We ran HSE on nitrogen vacancy (V_N) in the vicinity of the SiO2/GaN(1-100) interface (3.4 Å into the GaN from interface 2, at a site bonded to 4 Ga) (remark: one site in one model; this method missed its lab check) and found that its vertical level above valence band of GaN (charge 0 to -1) is 3.85 eV, its relaxation energy after the vertical transition (charge 0 to -1) is 0.78 eV, its vertical level above valence band of GaN (charge -1 to 0) is 2.26 eV, its relaxation energy after the vertical transition (charge -1 to 0) is 0.81 eV and its mass-weighted displacement ΔQ between the charge states (0/-1) is 3.4 amu^½ Å. When an N vacancy near the interface of pseudomorphic Al0.5Ga0.5N on GaN(0001) (6.2 Å into the GaN from interface 2, the N face, (000-1), of GaN against Al0.5Ga0.5N, at a site bonded to 4 Ga) is calculated with HSE (remark: one site in one model; a metastable level; this method missed its lab check), the vertical level above valence band of GaN (charge +2 to +1) is 1.34 eV, the relaxation energy after the vertical transition (charge +2 to +1) is 0.93 eV, the vertical level above valence band of GaN (charge +1 to +2) is -0.40 eV, the relaxation energy after the vertical transition (charge +1 to +2) is 0.81 eV and the mass-weighted displacement ΔQ between the charge states (+2/+1) is 3.6 amu^½ Å. We ran HSE on a near-interface interstitial H atom in the pseudomorphic Al0.25Ga0.75N-on-GaN(0001) stack (2.5 Å into the Al0.25Ga0.75N from interface 1, the Ga face, (0001), of GaN against Al0.25Ga0.75N, bonded to 1 N at charge +1, bonded to 3 Ga at charge -1) (remark: one site in one model; one charge is only metastable; this method missed its lab check; includes rebonding) and found that its vertical level above valence band of GaN (charge 0 to +1) is 0.08 eV, its relaxation energy after the vertical transition (charge 0 to +1) is 3.50 eV and its mass-weighted displacement ΔQ between the charge states (+1/0) is 5.9 amu^½ Å. We ran HSE on nitrogen vacancy (V_N) in the vicinity of the Al2O3/GaN(0001) interface (1.5 Å into the GaN from interface 1, the Ga face, (0001), of GaN against Al2O3, at a site bonded to 4 Ga) (remark: one site in one model; one charge is only metastable; the defect moves or rebonds away from this site; includes a wider rearrangement of the stack; this method missed its lab check; includes rebonding) and found that its vertical level above valence band of GaN (charge 0 to +1) is 1.74 eV, its relaxation energy after the vertical transition (charge 0 to +1) is 2.16 eV and its mass-weighted displacement ΔQ between the charge states (+1/0) is 16.8 amu^½ Å. We ran HSE on interstitial H near the interface of Si3N4 on the polar faces of GaN (2.5 Å into the amorphous Si3N4 from interface 2, the N face, (000-1), of GaN against Si3N4, bonded to 1 N at charge +1, bonded to 1 Si at charge -1) (remark: one site in one model; a metastable level; the H stays a proton, with its electrons on the stack's own atoms; its depth differs with its charge; this method missed its lab check; includes rebonding) and found that its vertical level above valence band of GaN (charge -1 to 0) is 0.67 eV, its relaxation energy after the vertical transition (charge -1 to 0) is 1.83 eV and its mass-weighted displacement ΔQ between the charge states (0/-1) is 10.1 amu^½ Å.